Computed values

| Formula | Symmetry | System | Method | Result | experimental value |
|---|---|---|---|---|---|
| half-Heusler LiMgBi | - | start: r²SCAN | G0W0@r2SCAN | minimum direct gap from r²SCAN-based G₀W₀ 1.52 eV; smallest vertical gap minus band gap by single-shot GW on r2SCAN orbitals 0.00 eV | band gap = 0.4 eV (antifluorite type) |
| SrHfF6 | R-3m, rhombohedral | - | r2SCAN+rVV10 | crystallographic density D_x 5.71 g/cm³; signed distance to the hull of all other phases (positive above) 87 meV per atom; atomization energy per atom 5.88 eV atom⁻¹ | - |
| CdMnO3 | Pnma, orthorhombic | - | DFT-r2SCAN | crystallographic density D_x 7.02 g/cm³; signed distance to the hull of all other phases (positive above) 76 meV per atom; atomization energy per atom 4.26 eV atom⁻¹ | - |
| AuSiAs | R3m | - | r2SCAN+rVV10 | crystallographic density D_x 7.45 g/cm³; signed distance to the hull of all other phases (positive above) 49 meV per atom; atomization energy per atom 3.96 eV atom⁻¹ | - |
| GeSb4Te4 | P-3m1, trigonal | - | vdW-DF3-opt2 | net magnetic moment μ 0.00 μB per atom | - |
| BaCu6P2 | P4/mmm | - | r2SCAN+rVV10 | average volume per atom 15.8 Å³ per atom | - |
| Li2AgF4 | P21/c, monoclinic | - | constrained RPA (on PBEsol's bands without spin) | cRPA Hubbard U for the frontier d bands 2.5 eV; cRPA U/W ratio of the frontier d bands 1.48; interionic electron-transfer cost normalised to the hopping-induced spread of the orbitals 1.42 | - |
| Y(BH4)3 | P-43m, cubic | - | r2SCAN+rVV10 | E_f -0.27 eV atom⁻¹ | - |
| Cs2TlCl3 | P-3m1 | - | PET-MAD, harmonic, on a structure that the potential relaxed and DFT didn't | MLIP-predicted lowest ω_opt(Γ) (< 0 if imaginary) -44 1/cm; highest zone-centre mode wavenumber from an ML force field neglecting LO/TO splitting 133 1/cm; lowest phonon frequency at cell-doubling wavevectors from a machine-learning potential (negative if imaginary) -54 1/cm; MLIP minimum phonon frequency ω_min (negative if imaginary, otherwise 0) -54 1/cm; upper limit of the phonon spectrum predicted by an ML potential 158 1/cm | - |
| Na23Tb3Mn10O36 | P1, triclinic | - | r2SCAN+U | E_f -2.08 eV atom⁻¹ | - |
| KCr3S5 | C2/m, monoclinic | - | DFT-r2SCAN | theoretical E_g^dir 1.12 eV | - |
| NaMn2ScO6 | Pmc21, orthorhombic | - | DFT-r2SCAN | net magnetic moment μ 0.00 μB per atom | - |
| PdTeS | Pc | - | r2SCAN+rVV10 | net magnetic moment μ 0.00 μB per atom | - |
| Nb2SeI6 | C2/c, monoclinic | - | r2SCAN+rVV10 | crystallographic density D_x 5.19 g/cm³; signed distance to the hull of all other phases (positive above) 8 meV per atom; atomization energy per atom 3.42 eV atom⁻¹ | - |
| Cs4NiAu2O2 | I4/mmm, tetragonal | - | DFT-PBE | average volume per atom 37.1 Å³ per atom | - |
| YCo2B2C | I4/mmm | - | DFT-r2SCAN | max. atomic moment 1.02 μ_B; saturation magnetic polarisation J_s 0.00 T; abs(P(E_F)) 0.0 %; energy change from FM to the most stable non-FM ordering -37 meV per magnetic atom | - |